B1 Ni1 (space group Cmcm) was studied in r2SCAN, where its mismatch between the filled Ni d states and copper's equals 0.57 eV. As1 Ni1 P1 (space group P21) was studied in r2SCAN, where its mismatch between the filled Ni d states and copper's equals 0.12 eV. hexagonal Mg2Ni was studied in r2SCAN, where its mismatch between the filled Ni d states and copper's equals 1.68 eV. Within r2SCAN, mu-Nb7Ni6 is found to have a mismatch between the filled Ni d states and copper's of 0.74 eV. Within r2SCAN, NbNiP (space group Pnma) is found to have a mismatch between the filled Ni d states and copper's of 0.43 eV. Within r2SCAN, B4 La1 Ni4 (space group P42/n) is found to have a mismatch between the filled Ni d states and copper's of 0.42 eV. Within r2SCAN, Ni3As5Te (space group Pmn21) is found to have a mismatch between the filled Ni d states and copper's of 0.27 eV.